Computed values

According to OFR2, A15 Cr₃Pt has a DOS within ~0.4 eV of EF of 1.378 states/eV per atom. At the PET-MAD-S 1.6 (machine-learned potential) level, LaY5As3P3 (Cm) shows a bulk modulus B of 76 GPa. According to sX-LDA, NaCaTlSn (F-43m) has a calculated bandgap of 0.15 eV. According to GGA-PBEsol, cubic palladium copper arsenide Pd₂CuAs (#225) has a DOS within ~0.4 eV of EF of 0.424 states/eV per atom. According to GGA-PBEsol, monoclinic AgGaSe₂O₈ (#12) has a cell volume per atom of 13.5 Å³ per atom. According to rVV10, a sheet of CuAsO2 (P-1) (1 layer) has an electron effective mass of 1.20 mₑ. According to GGA-PBEsol, Sr2LaSc3Sn2O12 (R3) has an orientationally averaged effective hole mass (harmonic average) of 1.932 mₑ and a mixing enthalpy with respect to R3 SrLa₂SnO₆ and R3 SrSc₂SnO₆ of -25.45 meV atom⁻¹. According to GGA-PBEsol, orthorhombic Li₂ZnGeO₄ (lithium zinc orthogermanate) (#31) has a bulk modulus B of 91 GPa. At the rVV10 level, HfZrVS6 (R3) shows a bulk modulus B of 40 GPa. According to r2SCAN+D3(BJ)-ATM, a freestanding sheet of monoclinic MgMoO₄ (magnesium molybdate) (#15) (1L) has a conduction band minimum below the vacuum level of 4.73 eV. According to GGA-PBEsol, palladium replacing copper (site 1 of 2) in enargite-type copper(I) tetrathiophosphate (1 of 12 replaced) has a ΔE_sub of 0.77 eV. According to HISS, a (10-10)-oriented hexagonal Rh-In compound RhIn₂ surface (#189) (slab thickness = 19.2 Å) has a workfunction of 4.30 eV.